First-principles data

formula  symmetry  functional  density of states within about 0.2 eV of the Fermi level [states/eV per atom]
SnInSr2  P2_1/m, #11  rev-vdW-DF2  0.589